Calculated properties

Within DFT (PBEsol), Mn₂Fe₃AlS₈ in R3̄m is found to have a density of states within about 0.4 eV of the Fermi level of 0.770 states/eV per atom, a spin polarisation near the Fermi level of 43.33 % and a largest spin moment on one atom of 3.525 μB.
Within DFT (PBEsol), Au₆Sn₅ in C2/c (+1.5% biaxial strain in the (001) plane) is found to have a volume of 22 Å³ per atom.
Within DFT (PBEsol), ordered ZrCo₂Mg₀.₅Zn₀.₅ in Amm2 is found to have a calculated band gap of 0.0 eV.
Within optB86b-vdW, indium monophosphide (InP) is found to have a calculated smallest direct gap of 0.461 eV. Experimentally, it has a band gap of 1.35 eV (300 K).
Fe₄PdAl₅ in P4/mmm was studied in WC (remark: doubtful: it includes the strain energy of another functional's geometry), where its formation energy equals -0.5 eV per atom.
Sc₂Se in P6₃mc (on the lattice of Sc2S) was studied in MS-B86bl, where its calculated band gap equals 0.0 eV.
Within MS1, TiSn₂S₂Te₂Se₂ in C2/m (-3% biaxial strain in the (100) plane) is found to have a density of states within about 0.2 eV of the Fermi level of 0.254 states/eV per atom.
Cs₂NaNF₆ in Fm3̄m (at 3 GPa) was studied in DFT (r2SCAN) (remark: doubtful), where its hole mass (harmonic mean over directions) equals 6.902 m_e.
CrVZrN₃ in P3m1 was studied in DFT (LDA), where its density of states within about 0.2 eV of the Fermi level equals 0.566 states/eV per atom, its spin polarisation near the Fermi level equals 5.91 % and its largest spin moment on one atom equals 1.858 μB.
V₃Te₂Se₄ in Cm was studied in PBEsol+DMFT, where its largest lasting moment of a d shell in the paramagnet equals 0.573 μB, its largest instantaneous moment of a d shell equals 1.963 μB and its mass enhancement of the quasiparticles equals 1.446.
Within HSE06+D3(BJ), C₁₆H₁₂N₂O₈PtS₄ in P1̄ (remark: doubtful: the cell isn't fully relaxed; without LO-TO splitting) is found to have a highest zone-center phonon frequency of 3271 cm⁻¹.
Within rev-vdW-DF2, Pt₃SeS₃Te₂ in P3m1 is found to have a volume of 20 Å³ per atom.
Ta₃TiMn₈Al₄ in Pm3̄m was studied in rMS-RPBEl (remark: doubtful), where its density of states within about 0.4 eV of the Fermi level equals 0.637 states/eV per atom, its spin polarisation near the Fermi level equals -96.19 % and its largest spin moment on one atom equals 1.375 μB.
Within HSE06+D3, ZrPtS₄ in P2/c is found to have a volume of 22 Å³ per atom.
Within PET-MAD-S 1.6 (machine-learned potential), Sc₅Bi in Cmmm is found to have a formation energy of -0.3 eV per atom.
LiLu₂NbO₆ in P2₁/c (+0.8% biaxial strain in the (010) plane) was studied in r²SCAN+SOC, where its volume equals 12 Å³ per atom.